DFT results

crystal, symmetry, case, theory, remark, ω_max(Γ) [cm^-1]
Ti12Cd2TlSn, P-6m2, -, MACE-MPA-0 (machine-learned potential), without LO-TO splitting, 191
Al₃PAsSb, "P3m1, no. 156", under 8 GPa, DFT-r2SCAN, without LO-TO splitting, 466